Formula & Symmetry & System & Method & Remark & Result \\
\hline
Al3Sc & Pm-3m, #221 & Nb substituting for Sc at the (111) antiphase boundary, with a 1/2[1-10] translation across the fault, measured from the value at its bulk site & RPBE on rescaled r2SCAN geometries (VASP) & not checked against measurements; the reference site may not be converged & site energy ΔE with a coordination shell of 11 Al and 1 Sc, 1.2 Å from the central plane of the planar defect -0.382 eV; site energy at 3.5 Å from the fault center with 12 Al neighbors -0.084 eV \\
BAs & F-43m, #216 & substitutional Y solute on the B site at a coherent (111) twin boundary, rotation twin boundary, defect charge 0, with respect to the same defect in the bulk & PBEsol on rescaled r2SCAN geometries (VASP) & not checked against measurements & relative energy of the site in a hexagonally stacked layer 1.1 Å from the fault centre towards the anion-terminated face 0.048 eV; E_site at d = 1.7 Å from the fault center (cation-face side, cubic layer) -0.200 eV \\
SiC & P63mc & O on C's site at the single Shockley stacking fault (3,1) on (0001), 4H polytype, Zhdanov numbers counted towards the Si face, charge 0, relative to its cubic site in the bulk & PBEsol on rescaled r2SCAN geometries (VASP) & not checked against measurements; a lower structure may be missing & E_site at d = 0.9 Å from the fault center (cation-face side, cubic layer) -0.027 eV; site energy E_site in cubic (ABC) stacking at a distance of 1.6 Å from the central plane of the fault in the anion-face direction -0.288 eV \\
Ge & P6_3/mmc, #194 & O_Ge at the (0001) I3 (T2) stacking fault, charge state 0, relative to its bulk site & PBEsol on rescaled r2SCAN geometries (VASP) & not checked against measurements & E_seg (hexagonal stacking, 1.2 Å from the fault midplane) 0.084 eV; relative energy of the site with local cubic stacking at a distance of 2.1 Å from the middle of the fault 0.089 eV; relative energy of the site with local cubic stacking at a distance of 4.5 Å from the middle of the fault 0.074 eV \\
Mo & Im-3m & solute Pd on the (110) surface, unreconstructed, with the step along [1-11], on the vicinal (5 4 -1) surface with terraces 11.5 Å wide, one Pd per 8.1 Å of step, relative to Pd in place of a top-layer Mo atom in the terrace's middle & r2SCAN+rVV10 on rescaled PBEsol geometries & not checked against measurements & site energy of the solute embedded in the step edge in place of one molybdenum atom -0.34 eV; site energy for substitution of a top-layer Mo atom at the foot of the step 0.65 eV; site energy E_site as an adatom attached to the step edge (bulk reference for the extra host Mo atom) -0.31 eV; energy of the terrace adatom site, with the extra Mo atom at its bulk chemical potential 0.05 eV \\
GaP & F-43m, #216 & interstitial Cu atom at a coherent twin interface on the (111) plane, rotational twin, q = +1, referenced to its lowest-energy bulk site on the polar fault's low-energy side & HSE06 on r2SCAN geometries (VASP) & not checked against measurements; uncertain by about 0.005 eV from the potential step across the fault & E_site (2.8 Å from the fault midplane toward the anion face, neighbors: 4 P) -0.014 eV \\
AlN & F-43m, #216 & Ca substituting for Al at an intrinsic stacking fault (ISF) on (111), q = -1, with respect to the same defect in the bulk on the polar fault's low-energy side & HSE06 on r2SCAN geometries (VASP) & not checked against measurements; uncertain by about 0.02 eV from the potential step across the fault & segregation energy in a hexagonally stacked layer 0.3 Å from the fault centre towards the cation face 0.195 eV; relative energy of the site in a hexagonally stacked layer 2.2 Å from the fault centre towards the anion-terminated face 0.055 eV; site energy E_site in cubic (ABC) stacking at a distance of 4.7 Å from the central plane of the fault in the anion-face direction -0.083 eV \\
C & Fd-3m & interstitial Na at the intrinsic stacking fault on (111), charge +1, relative to its lowest site in the bulk & r2SCAN (VASP) & not checked against measurements & site energy at 1.0 Å from the fault center with 6 C neighbors -3.147 eV; site energy at 2.9 Å from the fault center with 4 C neighbors -0.037 eV; site energy at 3.4 Å from the fault center with 10 C neighbors -0.035 eV; site energy at 4.9 Å from the fault center with 4 C neighbors -0.001 eV \\